DFT results

- LiTl in Pm-3m, r2SCAN structure: LAK + Boltzmann transport with a constant mean free path (remark: the same calculation in r2SCAN missed its lab check) ordinary Hall coefficient R_0 in the weak-field limit at 295 K (negative for electron-like carriers) -0.132 ×10⁻¹⁰ m³/C
- Bi1 Pb1 Pd2 in No. 36, r2SCAN-relaxed structure, b < a < c: PBEsol + Boltzmann transport with a constant mean free path (remark: the same calculation in r2SCAN missed its lab check; a component's sign depends on the scattering that is assumed) ordinary Hall coefficient R_0 at 295 K in a weak field parallel to a (negative for electron-like carriers) -1.17 ×10⁻¹⁰ m³/C, 295 K ordinary Hall coeff. (low field, B along b, − for electrons, + for holes) -0.680 ×10⁻¹⁰ m³/C, initial slope dρ_H/dB of the ordinary Hall resistivity at 295 K for B ∥ c (negative if electron-like) 1.49 ×10⁻¹⁰ m³/C, direction-averaged ordinary low-field Hall coefficient R_H at 295 K (negative for electrons) -0.121 ×10⁻¹⁰ m³/C
- Sc4Rh7Ge6 in Im-3m, r2SCAN structure: LAK + Boltzmann transport with a constant relaxation time (remark: the same calculation in r2SCAN missed its lab check on Hall coefficients for a constant mean free path) ordinary Hall coefficient R_0 in the weak-field limit at 295 K (negative for electron-like carriers) 1.42 ×10⁻¹⁰ m³/C
- TiCuGe in Pnma, r2SCAN structure, axes b < a < c: LAK + Boltzmann transport with a constant relaxation time (remark: the same calculation in r2SCAN missed its lab check on Hall coefficients for a constant mean free path) ordinary Hall coefficient R_0 at 295 K in a weak field parallel to a (negative for electron-like carriers) 0.869 ×10⁻¹⁰ m³/C, 295 K ordinary Hall coeff. (low field, B along b, − for electrons, + for holes) 5.52 ×10⁻¹⁰ m³/C, initial slope dρ_H/dB of the ordinary Hall resistivity at 295 K for B ∥ c (negative if electron-like) 4.32 ×10⁻¹⁰ m³/C, direction-averaged ordinary low-field Hall coefficient R_H at 295 K (negative for electrons) 3.57 ×10⁻¹⁰ m³/C
- skutterudite RhP₃, r2SCAN-relaxed structure: PBEsol + Boltzmann transport with a constant mean free path (remark: the same calculation in r2SCAN missed its lab check; its Fermi surface is small, so slight doping could change this greatly; the mean Hall coefficient's sign depends on the scattering that is assumed) ordinary Hall coefficient R_0 in the weak-field limit at 295 K (negative for electron-like carriers) -53.6 ×10⁻¹⁰ m³/C
- P-Ti₃AlC, r2SCAN-relaxed structure: PBEsol + Boltzmann transport with a constant relaxation time (remark: the same calculation in r2SCAN missed its lab check on Hall coefficients for a constant mean free path; the lattice has imaginary phonons at 295 K in one or more functionals) ordinary Hall coefficient R_0 in the weak-field limit at 295 K (negative for electron-like carriers) 1.88 ×10⁻¹⁰ m³/C
- C1 Nb2 P1 in No. 194: r2SCAN + Boltzmann transport with electron-phonon scattering (remark: this method missed its lab check on Hall coefficients for a constant mean free path) ordinary Hall coefficient R_0 at 295 K in a weak field parallel to a (negative for electron-like carriers) -2.69 ×10⁻¹⁰ m³/C, initial slope dρ_H/dB of the ordinary Hall resistivity at 295 K for B ∥ c (negative if electron-like) -1.09 ×10⁻¹⁰ m³/C, direction-averaged ordinary low-field Hall coefficient R_H at 295 K (negative for electrons) -2.16 ×10⁻¹⁰ m³/C, 295 K Hall mobility calculated from directional means (phonon scattering only) 12 cm2/V·s
- Nb₂AlC MAX phase, r2SCAN-relaxed structure: r2SCAN + Boltzmann transport with a constant relaxation time (remark: this method missed its lab check on Hall coefficients for a constant mean free path; so anisotropic that a polycrystal's value can lie far from the mean) ordinary Hall coefficient R_0 at 295 K in a weak field parallel to a (negative for electron-like carriers) -4.16 ×10⁻¹⁰ m³/C, initial slope dρ_H/dB of the ordinary Hall resistivity at 295 K for B ∥ c (negative if electron-like) -0.363 ×10⁻¹⁰ m³/C, direction-averaged ordinary low-field Hall coefficient R_H at 295 K (negative for electrons) -2.89 ×10⁻¹⁰ m³/C